First-principles data

Al$_5$As$_6$Ga (Pmm2), phosphorus substitutional on arsenic (site 2 of 4), on 1 of 12 sublattice sites by DFT (PBE) (remark: doubtful: it includes the strain energy of another functional's geometry) => substitutional energy -0.18 eV
HfSb$_2$Sr (R-3m), silicon substitutional on antimony, on 1 of 14 sublattice sites by r2SCAN meta-GGA => substitutional energy 1.31 eV
P (Cmce), Se substituting for P, 1 in 24 by SevenNet-0 (machine-learned potential) (remark: doubtful: it includes the strain energy of another functional's geometry) => substitutional energy 0.54 eV
Nb4Co4Sn3Pb (P-43m), Bi substituting for Sn, 1 in 6 by r2SCAN meta-GGA (remark: doubtful: it includes the strain energy of another functional's geometry) => substitutional energy 1.39 eV
Al$_3$Ga$_2$InN$_6$ (P1), magnesium substitutional on gallium (site 2 of 2), on 1 of 4 sublattice sites by DFT (PBE) => substitutional energy 1.15 eV
B$_3$N$_2$P (P3m1), germanium substitutional on phosphorus, on 1 of 4 sublattice sites by DFT (PBEsol) => substitutional energy 2.02 eV
MoSe$_2$Te$_2$W (P3m1), sulfur substitutional on selenium (next to 3 Mo), on 1 of 8 sublattice sites by r2SCAN meta-GGA (remark: doubtful: it includes the strain energy of another functional's geometry) => substitutional energy -0.27 eV
antiperovskite lithium oxide chloride, nitrogen substitutional on oxygen, on 1 of 8 sublattice sites by r2SCAN+rVV10 (remark: doubtful: it includes the strain energy of another functional's geometry) => substitutional energy 6.36 eV
Pt2CuAl2 (P3m1), Co substituting for Pt (next to 5 Al, 3 Cu and 3 Pt), 1 in 12 by MACE-MPA-0 (machine-learned potential) => substitutional energy 1.22 eV
ordered Sn$_{0.25}$Ge$_{0.75}$C (Pm), gallium substitutional on germanium (site 1 of 3), on 1 of 12 sublattice sites by PBE+D3(BJ) (remark: doubtful: it includes the strain energy of another functional's geometry) => substitutional energy -0.31 eV
Al6P2NAs3 (P31m), Er substituting for Al (site 1 of 3), 1 in 18 by DFT (PBE) => substitutional energy -0.09 eV
ordered PdSe$_{1.5}$S$_{0.5}$ (P2$_1$), tellurium substitutional on sulfur, on 1 of 4 sublattice sites by rev-vdW-DF2 => substitutional energy 0.26 eV
ScLuAl2O6 (P-3m1), F substituting for O (site 1 of 3), 1 in 18 by DFT (PBE) => substitutional energy 1.61 eV
YScGaN3 (P3m1), Pb substituting for Ga, 1 in 4 by TPSS (remark: doubtful: it includes the strain energy of another functional's geometry) => substitutional energy 3.28 eV
CuPt-ordered In$_{0.5}$Ga$_{0.5}$Sb, lead substitutional on indium, on 1 of 7 sublattice sites by DFT-LDA (remark: doubtful: it includes the strain energy of another functional's geometry) => substitutional energy 0.79 eV
gallium mononitride (P6$_3$mc), manganese substitutional on gallium, +4.5% biaxial strain in the (0001) plane, 1/18 doping by MACE-MPA-0 (machine-learned potential) => substitutional energy 1.07 eV